Computed values

At the PBE0-D3(BJ)//ωB97X-D3(BJ) level, the gas-phase ion-pair formation e⁻ + VMe4 → VMe3⁺ (rearranged) + CH3⁻ + e⁻ (remark: not checked against measurements) shows a thermochemical threshold at 0 K of 8.73 eV. According to harmonic transition-state theory on optB88-vdW//rev-vdW-DF2, the reaction NH3* + O* → NH2* + OH* on Ni(111) (remark: the same calculation in rev-vdW-DF2 missed its lab check on barriers) has a log₁₀(k_−1/s⁻¹), reverse step, per site with θ = 1 for each reacting adsorbate, T = 300 °C of 7.5. According to HISS, H_i near the a-SiO2/a-InGaZnO4 interface (0.3 Å inside a-SiO2 from interface 2, coordinated by 1 O (q = +1) or by 1 In and 1 Zn (q = -1)) (remark: one site in one model; one charge is only metastable; its depth differs with its charge; the same calculation in HSE06 missed its lab check) has a (+1/-1) charge transition level above the VBM of amorphous InGaZnO4 of 3.94 eV. According to ωB97M-V//r2SCAN+rVV10, the reaction Si-H* + SiHCl3 → Si-Cl* + SiH2Cl2 on H/Si(110) (1 H on each first-layer Si) (A = 1.25 nm² per cell) (remark: not checked against measurements) has a ΔE_rxn (separated reactants → adsorbed products) of -0.34 eV, a reaction energy between isolated reactants and isolated products of 0.00 eV and a desorption energy of the gaseous by-product of 0.34 eV. At the a collision-limit estimate on CCSD(T)//PBE0-D3(BJ) level, the gas-phase reaction ZnCl(OH) → ZnCl + OH (remark: not checked against measurements) shows an upper bound on log10(k∞/s⁻¹) at 200 °C of -28.6, an upper bound on log10(k∞/s⁻¹) at 300 °C of -20.6 and an upper bound on log10(k∞/s⁻¹) at 400 °C of -15.0. At the r2SCAN on HSE06 geometries level, a chromium-on-silicon substitution (Cr_Si) in 4H-silicon carbide (4H polytype, charge -2, spin 2, on the quasi-cubic site of Si, about C3v symmetry, nucleus: C with 3 Si at 1.81 to 1.83 Å and 1 Cr at 2.07 Å, 2.07 Å from the atom with the most spin, mean of 3 alike) shows a Voronoi spin population of the atom of 0.028 electrons. According to DFT-r2SCAN, GaAs (F-43m) with Ge on 6.25% of the Ga sites (1.4×10²¹ cm⁻³) (periodic array of neutral dopants, at the undoped r2SCAN lattice, no spin-orbit coupling) (remark: not checked against measurements) has a L-valley energy relative to the conduction band minimum in the undoped host of 0.411 eV and a L-valley energy shift with respect to the CB edge due to doping of 0.083 eV. According to r2SCAN ΔSCF on r2SCAN+rVV10 geometries, an F atom (bonded to B) of intact adsorbed BF3 on bare TiN(100) (coverage 0.86 per nm²) (remark: its lab check passed, but had no case like this) has a F 1s BE (vs. EF, one-point calibration to experiment) of 686.98 eV. At the optB88-vdW//r2SCAN+rVV10 level, trimethylindium adsorbed on a-Al2O3 with a surface OH coverage of 7.2 per nm² (A = 1.11 nm² per cell) (remark: not checked against measurements; includes a surface proton's move; one patch of a glass that a learned potential made; the slab has a lower form) shows a molecular adsorption energy, E(surface + molecule) − E(surface) − E(molecule) of -1.24 eV. At the B2GP-PLYP-D3(BJ)//ωB97X-D3(BJ) level, the gas-phase EI fragmentation MoCl4(NH2) + e⁻ → [MoCl3(NH2)]⁺ + Cl + 2e⁻ (remark: not checked against measurements) shows a thermochemical threshold at 0 K of 10.46 eV. At the DFT-HSE06 level, a boron-on-germanium substitution neighboring a hydrogen interstitial defect (B_Ge–H_i) in zinc-blende SiGe (space group F-43m, #216) (an ordered alloy, charge -1, spin 1/2, about C3v symmetry, nucleus: H with 1 B at 1.32 Å and 1 Si at 1.75 Å, part of the defect, 1.75 Å from the atom with the most spin) (remark: this charge is never the stable one; probably depends on the cell's size) shows a ¹H Fermi contact coupling of -29.4 MHz, a ¹H anisotropic hyperfine constant b (A∥ = a + 2b) of 13.9 MHz, a Voronoi spin population of the atom of 0.068 electrons, a s-orbital spin population in the atom's PAW sphere of -0.007 electrons and a PAW-sphere p spin population of the atom of 0.008 electrons. At the r2SCAN ΔSCF on r2SCAN+rVV10 geometries level, a C atom (bonded to 3 H and Si; one of 2 alike) of intact adsorbed SiMe2(NMe2)2 on clean m-HfO2(-111) (surface coverage 0.76 nm⁻²) (remark: not checked against measurements; at best metastable, as a reacted form is lower) shows a C 1s core-level shift with respect to C bound to 3 H and Si in gaseous bis(dimethylamino)dimethylsilane of -0.01 eV, an initial-state C 1s binding-energy shift vs. C bound to 3 H and Si in gas-phase bis(dimethylamino)dimethylsilane of 1.03 eV and a screening contribution to ΔBE(C 1s) relative to C bonded to 3 H and Si in gaseous (CH3)2Si[N(CH3)2]2 of -1.04 eV. According to HSE06-D3(BJ)//r2SCAN+rVV10, the reaction O-H* + Ru(C6H6)(chd) → O-Ru(chd)(C6H6·H)* (Ru(C6H6)(chd) = (benzene)(1,3-cyclohexadiene)ruthenium) on native copper oxide modeled as Cu2O(100) with 5.6 bridging OH nm⁻² (A = 1.43 nm² per cell) (remark: r2SCAN+rVV10 missed its lab check on barriers; a lower path may exist) has an activation energy from the adsorbed state of 2.10 eV and a saddle-point energy relative to the isolated reactants of 1.03 eV. At the DFT-r2SCAN level, fluorine substituting for oxygen in amorphous InGaZnO4 with a low density of 4.75 g/cm³ (charge state +1, fluoride ion, F–In bond lengths 2.17 and 2.17 Å) (remark: a learned potential made the glass) shows a wavenumber of the highest harmonic normal mode of the defect in a frozen host of 360 cm⁻¹ and an AIM charge q(F) of that atom of -0.79 e. At the ωB97M-V/SMD//B3LYP-D4 level, the aqueous Si-Si cleavage reaction between H3PO4 and the Si(SiH3)(OH)2-SiH3 cluster model of silicon (direct mechanism with no adduct intermediate, 3 additional explicit waters, etchant concentration 1 mol/L) (remark: this method missed its lab check) shows a ΔE_elec of the reactant complex vs. separated reactants of -46.6 kJ/mol, an electronic energy of the transition state relative to the separated reactants (Si-O forms, Si-Si breaks and 3 H transfers) of 27.6 kJ/mol and an electronic energy of the product complex relative to the isolated reactants of -156.5 kJ/mol. At the r2SCAN+rVV10 level, Hf(OEt)4 adsorbed on amorphous Si3N4 with 4.3 NH2 and 4.3 NH per nm² (molecularly adsorbed at 0.43 per nm²) (remark: one small patch, and a learned potential made the glass; the surface is metastable, as it has a lower form) shows an adsorbate net charge from Bader analysis of -0.18 e and a vacuum level shift ΔE_vac due to adsorption of 0.01 eV. At the r2SCAN+rVV10 level, a free-standing (100) film of 5 cation layers cut from rutile (P42/mnm) TiO2 (bare) (remark: not checked against measurements; these methods wrongly put other TiO2 phases below rutile) shows an energy relative to bulk rutile (P42/mnm) of 402.8 meV per cation. At the PBE0-D3(BJ) level, gaseous Cu(MeCp) shows a molecular dipole moment of 2.22 D, an orbital energy of the HOMO of -5.44 eV, a calculated HOMO-LUMO separation of 3.32 eV, a zero-point energy (ZPE) of 288.9 kJ/mol, a S°(298 K) of 350 J/(mol K) and a wavenumber of the strongest IR-active mode in the harmonic approximation of 768 cm⁻¹. At the rev-vdW-DF2//r2SCAN+rVV10 level, tricarbonyl(1,3-cyclohexadiene)ruthenium adsorbed on amorphous SiO2 with 4.1 OH per nm² (1.45 nm² cell) (remark: not checked against measurements; one patch of a glass that a learned potential made; the slab has a lower form) shows a molecular adsorption energy, E(surface + molecule) − E(surface) − E(molecule) of -0.81 eV. At the harmonic transition-state theory on optB88-vdW//rev-vdW-DF2 level, MoO2Cl2(ads) → MoOCl2(ads) + O(ads) on tetragonal MoSi2(112) (Si termination, Si precoverage 16.9 nm⁻²) (in-plane cell area 1.24 nm²) (remark: the same calculation in rev-vdW-DF2 missed its lab check on clean surfaces' barriers; the layer has a lower arrangement that the search missed; the saddle has no imaginary mode on a rigid slab; the surface itself rearranges; counts from the reactant's rearranged layer; the top may be too high, as its layer is in a higher form than the reactant's; the saddle is mainly another motion than the bond's breaking; may be too fast, as any rise to the separated fragments isn't counted; further bonds break past the saddle) shows a log10 of the reaction probability per gas-surface collision at 300 °C of 0.0. According to DFT-r2SCAN, the extrinsic SF on (111) in aluminum (space group Fm-3m, #225) (remark: not checked against measurements) has a fault energy per unit area of 145 mJ/m² and an unrelaxed fault energy of 146 mJ/m². According to RPBE ΔSCF on r2SCAN+rVV10 geometries, a surface Ru atom (bonded to 9 Ru, and to P of the adsorbate; 1.2 Å below the adsorbate-free surface's top heavy atom) beside intact adsorbed PH3 on Ru(0001)-p(2×2)-O (θ = 1/4, hcp sites) (surface coverage 0.99 nm⁻²) (remark: its lab check passed, but had no case like this; at best metastable, as a reacted form is lower) has a Ru 3d5/2 BE (vs. EF, one-point calibration to experiment) of 279.67 eV and a Ru 3d5/2 BE shift from the substrate signal of -0.33 eV. At the PBE0-D3(BJ) level, the gas-phase reaction GaH2(NHtBu) → GaH2 + NHtBu (remark: not checked against measurements) shows a bond-breaking enthalpy at 298 K of 351.7 kJ/mol and a ΔS_rxn at 298 K and 1 bar of 177 J/(mol K). According to rev-vdW-DF2, *CHCHCHCHCH → *CHCHCCHCH + *H over Mo(110) (remark: this method missed its lab check) has a reaction barrier measured from the adsorbed reactant of 0.43 eV.